DFT results

crystal & case & functional & La–O interatomic distance [Å] \\
\hline
gaseous La(OH)⁺ & doublet, cation of: hydroxolanthanum & ωB97X-D3(BJ) & 2.071 \\